Q: What does GFN1-xTB (tight binding) give for Ga2AlAs3 (gallium aluminum arsenide) (space group Cmc21) (-1.5% uniaxial strain along [100])?
A: The strain energy per atom is 1.388 meV/atom and the longitudinal stress in uniaxial tension (+) or compression (−) is -1.300 GPa.

Q: What does CHGNet 0.3.0 (machine-learned potential) give for low cristobalite (silica) (+3% shear strain between [001] and [110])?
A: The strain energy per atom is 2.599 meV/atom and the shear stress component is 1.793 GPa.

Task: estimate the CHGNet 0.3.0 (machine-learned potential) result for CuMoFe2Pt4 intermetallic (space group P4/mmm) (+1.5% biaxial strain in the (001) plane, other dimensions held).
Answer: strain energy per atom 5.327 meV/atom and mean biaxial stress (tension positive) 4.095 GPa

Q: What does MACE-MPA-0 (machine-learned potential) give for NbRuFeIn intermetallic (space group F-43m) (-1.5% biaxial strain in the (001) plane)?
A: The strain energy per atom is 6.269 meV/atom and the mean biaxial stress (tension positive) is -4.260 GPa.

Q: What does BEEF-vdW give for TiGeSe (space group P4/nmm) (-0.5% uniaxial strain along [100])?
A: The strain energy per atom is 0.242 meV/atom and the longitudinal stress in uniaxial tension (+) or compression (−) is -0.823 GPa.

Q: What does DFT-r2SCAN give for rock-salt barium oxide (+3% shear strain between [001] and [110])?
A: The strain energy per atom is 2.073 meV/atom and the shear stress component is 1.035 GPa.

Task: estimate the PET-OMat-S (machine-learned potential) result for Sn3Ge2SiN8 (space group R3m) (-0.5% uniaxial strain along [1-100]).
Answer: strain energy per atom 0.308 meV/atom and longitudinal stress in uniaxial tension (+) or compression (−) -1.688 GPa

Task: estimate the DFT-PBEsol result for ZnSiO3 (zinc metasilicate) (space group Ibam) (-1% uniaxial strain along [001]).
Answer: strain energy per atom 0.764 meV/atom and longitudinal stress in uniaxial tension (+) or compression (−) -1.749 GPa